Calculated properties

Ag₄Mg₂La (space group I4/mmm, no. 139) by DFT-HSE06 → formation energy -0.28 eV/atom
LaSc2Ni (space group P4/mmm) by BEEF-vdW → formation energy -0.19 eV/atom